First-principles data

Formula & Space group & System & Method & Theoretical Eg [eV] \\
\hline
Al2AsSb (11-20) surface & P3m1, trigonal & film 4.2 angstroms in thickness & HSEsol & 2.35 \\